Simulation summary

Calculations on rhombohedral SnS₂ (tin disulfide) [R3̄m] (under 1 GPa pressure) with r2SCAN+D3(BJ) yield a mean atomic volume of 22.2 Å3/atom.
With r2SCAN0, we obtain for monoclinic CsNaZnS₂ [C2/c] (+3% [100] uniaxial strain) a computed E_gap of 4.53 eV.